Computed values

With HSE06 ΔSCF on r²SCAN+rVV10 geometries, we obtain for a Xe atom (no bond to the surface) of reacted XeF2 (split into Xe (with no bond to the surface), CH3F (with CH3 from the slab, with no bond to the surface) and F (on Si)) on amorphous SiO2 with 4.1 Si-CH3 groups/nm² (at a coverage of 0.69/nm²) (remark: not checked against measurements; one small patch, and a learned potential made the glass; other products may be lower) a core-level Xe 3d5/2 binding-energy shift (relative to Xe bonded to 2 F in gaseous XeF2) of -4.70 eV.